Calculated properties

crystal, space group, system, theory, result
TaRuAs, F-43m, +1.5% biaxial strain parallel to (111), DFT (r2SCAN), E_strained − E_unstrained 7.733 meV atom⁻¹; half-trace of the in-plane stress tensor (compression negative) 4.755 GPa
ordered Sn0.5Ge0.25Si0.25, P-4m2, -0.5% biaxial strain parallel to (001), GFN1-xTB (tight binding), E_strained − E_unstrained 0.313 meV atom⁻¹; half-trace of the in-plane stress tensor (compression negative) -0.347 GPa
ordered In0.6Ga0.4As0.2Sb0.8, R3m, -2.25% [0001] uniaxial strain, DFT (r2SCAN), E_strained − E_unstrained 4.367 meV atom⁻¹; longitudinal stress in uniaxial tension (+) or compression (−) -1.970 GPa
PbCd2S3, Imm2, +3% [001] uniaxial strain, DFT (r2SCAN), E_strained − E_unstrained 1.191 meV atom⁻¹; longitudinal stress in uniaxial tension (+) or compression (−) 0.484 GPa